{"formula": "S6Sn2Zr", "sg": "R-3", "xc": "GW (G0W0@r2SCAN)", "theoretical direct band gap [eV]": 1.961}
{"formula": "MoS4Ti", "sg": "Pm", "xc": "LDA", "electronic DOS in a window of about ±0.4 eV centered on the Fermi energy [states/eV per atom]": 0.609}
{"formula": "rock-salt scandium monoselenide", "case": "biaxial ε_∥ = +2%, (001) plane", "xc": "HSE06", "min. optical phonon freq. at Γ (imag. as negative) [1/cm]": 215.8}
{"formula": "Al2MoNi", "sg": "Fm-3m", "case": "+3% biaxial strain in (001), no Poisson relaxation", "xc": "LDA", "min. optical phonon freq. at Γ (imag. as negative) [1/cm]": 153.5}
{"formula": "CuPdRhZr", "sg": "Pmmm", "xc": "r2SCAN", "electron-phonon coupling strength λ": 0.111, "electron mean free path (EMFP) at room temperature [nm]": 30.05}
{"formula": "Al4InP5", "sg": "I-4", "xc": "HLE17", "hole effective mass (harmonic mean over directions) [m₀]": 0.389}
{"formula": "zinc tin diphosphide (ZnSnP2)", "sg": "P-4m2", "case": "P = 8 GPa", "xc": "LDA", "mean atomic volume [Å³/atom]": 19.9}
{"formula": "Al2AuNaSe4", "sg": "I-4", "xc": "N12", "formation energy from the elements [eV per atom]": -0.62}
{"formula": "Zr3C2N", "sg": "I4/mmm", "xc": "PBEsol", "remark": "without LO-TO splitting", "highest Γ-point phonon frequency [1/cm]": 588}
{"formula": "Mg3Pd3Zn2", "sg": "Immm", "xc": "HISS", "remark": "doubtful: it relaxed to a cell whose proportions differ from the given one's by over 8%", "mean atomic volume [Å³/atom]": 15.6}
{"formula": "AsBiCdO6Sr", "sg": "R3", "xc": "M11-L", "theoretical band gap [eV]": 2.69}
{"formula": "Al4NiRhRu2", "sg": "Pmm2", "xc": "PBEsol", "electronic DOS in a window of about ±0.2 eV centered on the Fermi energy [states/eV per atom]": 0.233, "VRH shear modulus G [GPa]": 119.0, "aggregate Young's modulus Y (VRH) [GPa]": 299.1, "Poisson's ratio from the Hill-averaged bulk and shear moduli": 0.256, "polycrystalline P-wave velocity [km/s]": 6.899, "isotropic aggregate V_S [km/s]": 3.950}